the gas-phase dissociative electron attachment e⁻ + AlMe2(SiCl3) → AlMe2 + SiCl3⁻ by CCSD(T)//ωB97X-D3(BJ) (remark: not checked against measurements) -> thermochemical threshold energy at 0 K 0.33 eV
hydroxylated (101) face of α-cristobalite SiO2 with 4.9 OH nm⁻² present as single silanols, band of the scissor of SiH2 bonded to I and O (one mode per cell) at the reacting site before the step O-SiH2I* + H2O → O-SiH2(OH)* + HI (earlier: SiH2I2 binds at O-H and loses I as HI), 1.6 nm² supercell by rev-vdW-DF2 (remark: such values missed their lab check in r2SCAN+rVV10) -> harmonic wavenumber 931 cm-1
SiCl4 adsorbed on Si0.5Ge0.5(100), with OH on each dimer's Si and H on its Ge, on alternate sides of the row, coverage 0.82 per nm², intact by RPBE-D3//r2SCAN+rVV10 (remark: not checked against measurements; one random arrangement of the alloy) -> adsorption energy (negative if bound) -0.37 eV
a-Si3N4 slab terminated by NH2 (4.3 nm⁻²) and NH (4.3 nm⁻²), reaction N-H* + MoO2Cl2 → N-MoO2Cl* + HCl at a full inhibitor layer of butyltrihydroxysilane (bound by Si(nBu)(OH)3 + NH2* → SiC4H11O3* + NH3; 3.4 per nm²), 1.16 nm² surface unit cell, gas-phase pressure of 10 Pa by transition-state theory on rev-vdW-DF2//r2SCAN+rVV10 (remark: not checked against measurements; an unconfirmed saddle; its edge-sharing tetrahedra may be unusually reactive; one patch of a glass that a learned potential made; the slab has a lower form; with estimated vibrations) -> log10 of the rate constant of the reaction from the adsorbed state in s⁻¹ (400 °C) -3.4